First-principles data

Compound; Case; Functional; Remark; Log10 of the reaction probability per collision from the gas (300 °C)
the reaction BH3* → BH2* + H* on Ru(0001) precovered with 23.6 B per nm²; 1.02 nm² cell; harmonic transition-state theory on rev-vdW-DF2; "this method missed its lab check on clean surfaces' barriers; the layer has a lower arrangement that the search missed; the saddle has no imaginary mode on a rigid slab; counts from the reactant's rearranged layer; the top may be too high, as its layer is in a higher form than the reactant's; the search may have missed a lower arrangement of the layer"; 0.0